First-principles data

Calculations on the vacancy–sulfur complex (V_Hf–S_O) in m-HfO2 with HSE06 hybrid DFT (remark: S_O–v_Hf can rearrange into a lower defect) yield a total magnetisation (charge state -2) of 0 Bohr magnetons and a total magnetisation (charge state -4) of 0 Bohr magnetons.